CuAl on BAs (001) / r2SCAN with HSE06 band edges (remark: this method failed its lab check) / φBn 1.18 eV / φBp 0.58 eV
PdH on β-Ga2O3 (010) / r2SCAN with HSE06 band edges (remark: this method failed its lab check) / φBn 1.37 eV / φBp 2.81 eV
tetragonal NbTe4 (100)/monoclinic ZrO2 (11-1) stack / r2SCAN+rVV10 / shortest interfacial contact distance 3.12 Å / interface dipole -0.42 eV
orthorhombic YAlO3 (001)/orthorhombic Au2O3 (010) interface / r2SCAN+rVV10 with HSE06 band edges / Ev(YAlO3) - Ev(Au2O3) -0.21 eV / Ec(YAlO3) - Ec(Au2O3) 4.65 eV
PtTeSe/Sb2Te3 van der Waals heterostructure / HSE06 with r2SCAN's spin-orbit shift / computed Eg(Sb2Te3) 0.718 eV / computed Eg(PtTeSe) 1.131 eV
trigonal Ta2C (0001)/tetragonal BPO4 (100) stack / r2SCAN+rVV10 / shortest interfacial contact distance 2.05 Å / interface dipole -1.02 eV
tetragonal CuGaTe2 (110)/tetragonal ZnSnAs2 (110) interface / r2SCAN+rVV10 with HSE06 band edges (remark: not checked against measurements) / Ev(CuGaTe2) - Ev(ZnSnAs2) 0.08 eV / Ec(CuGaTe2) - Ec(ZnSnAs2) 0.64 eV
CuAu(101) on SrO-ended SrTiO3(001) (cubic perovskite structure) / r2SCAN+rVV10 / interface distance d_int 2.60 Å
ZrAg on InAlAs2 (001) / r2SCAN meta-GGA / interface energy -1.35 J/m2
cubic CdS (110)/cubic GaAs (110) interface / r2SCAN+rVV10 (remark: this method missed its lab check) / Ec(CdS) - Ec(GaAs) -0.64 eV
cubic AlAs (110)/tetragonal BaTiO3 (110) stack / r2SCAN+rVV10 / interfacial work of separation 1.66 J/m2 / shortest interfacial contact distance 1.81 Å / interface dipole 2.09 eV
hexagonal MoSe2 (0001)/corundum-type Mg4Nb2O9 (0001) stack / r2SCAN+rVV10 / interfacial work of separation 0.39 J/m2 / shortest interfacial contact distance 2.86 Å / interface dipole -0.74 eV